Simulation summary

Li2HgI4 (P-42m)
functional: PBE
elastic Debye temperature: 101.7 K